First-principles data

Task: estimate the DFT (PBEsol) result for NbTaTi2O8 [C2/m] (remark: doubtful).
Answer: electronic density of states near the Fermi level (within about 0.4 eV) 0.474 states/eV per atom and electron spin polarization in an energy window around E_F 24.68 %

Task: estimate the DFT (LDA) result for a Sn substitutional on Sb in CaZn2Sb2 [P-3m1] (1 in 12).
Answer: electronic density of states near the Fermi level (within about 0.4 eV) 0.112 states/eV per atom

Q: What does DFT (LDA) give for a neutral Au vacancy (site 4 of 4) in Au3Ag [R-3m] (32-atom cell) (remark: doubtful)?
A: The electronic density of states near the Fermi level (within about 0.4 eV) is 0.344 states/eV per atom.

Task: estimate the DFT (PBE) result for tetragonal Nb5Ge3.
Answer: electronic density of states near the Fermi level (within about 0.4 eV) 0.447 states/eV per atom

Task: estimate the WC result for a two-dimensional structure of TaSnS4 (remark: doubtful).
Answer: electronic density of states near the Fermi level (within about 0.4 eV) 0.306 states/eV per atom

Task: estimate the optB88-vdW result for a Ta substitutional on W (site 1 of 2) in TiW4Ru5 [P4/mmm] (12.5% Ta).
Answer: electronic density of states near the Fermi level (within about 0.4 eV) 0.916 states/eV per atom

Task: estimate the DFT (PBEsol) result for neutral interstitial N in TiN (32-atom cell).
Answer: electronic density of states near the Fermi level (within about 0.4 eV) 0.375 states/eV per atom

Q: What does DFT (r2SCAN) give for neutral Ge on the C site (site 3 of 3) in Si6C5Ge [Pmm2] (48-atom cell)?
A: The electronic density of states near the Fermi level (within about 0.4 eV) is 0.071 states/eV per atom.

Task: estimate the DFT (PBE) result for a neutral Al vacancy in Al2NP [R-3m] (28-atom cell).
Answer: electronic density of states near the Fermi level (within about 0.4 eV) 0.152 states/eV per atom

Task: estimate the DFT (PBE) result for an Au substitutional on Cu in Cu2Al3 [R-3m] (7.14% Au).
Answer: electronic density of states near the Fermi level (within about 0.4 eV) 0.323 states/eV per atom

Task: estimate the DFT (PBEsol) result for KMnFeAs2 [Cmme].
Answer: electronic density of states near the Fermi level (within about 0.4 eV) 0.638 states/eV per atom, electron spin polarization in an energy window around E_F -35.36 % and max. atomic spin moment m_s 1.650 μ_B

Task: estimate the DFT (LDA) result for W substituting for Ti (site 3 of 3) in HfTi5N6 [P2/m] (10% W).
Answer: electronic density of states near the Fermi level (within about 0.4 eV) 0.378 states/eV per atom

Q: What does SCAN give for MgSnN2 [P-6m2] (remark: doubtful)?
A: The electronic density of states near the Fermi level (within about 0.4 eV) is 0.044 states/eV per atom.

Task: estimate the PBE+rVV10L result for cubic ScN.
Answer: electronic density of states near the Fermi level (within about 0.4 eV) 0.036 states/eV per atom

Q: What does DFT (LDA) give for a neutral Si vacancy (site 6 of 6) in Si6CGe5 [P3m1] (36-atom cell)?
A: The electronic density of states near the Fermi level (within about 0.4 eV) is 0.167 states/eV per atom.

Task: estimate the rev-vdW-DF2 result for TaMoSe2Te2 [P3m1].
Answer: electronic density of states near the Fermi level (within about 0.4 eV) 0.430 states/eV per atom